MoCu3 (P-1, no. 2), without spin polarization / DFT-r2SCAN / formation energy per atom: 0.06 eV per atom
PtS (I4/mmm, no. 139) / DFT-HSE06 / formation energy per atom: -0.48 eV per atom; vs expt.: PtS (cooperite, P42/mmc): formation enthalpy = -0.423 eV/atom
BaCuZnGe2 (I-4m2, no. 119) / r2SCAN+rVV10 / formation energy per atom: -0.41 eV per atom
LaAuRuO4 (Pmc21, no. 26) / DFT-r2SCAN / formation energy per atom: -1.85 eV per atom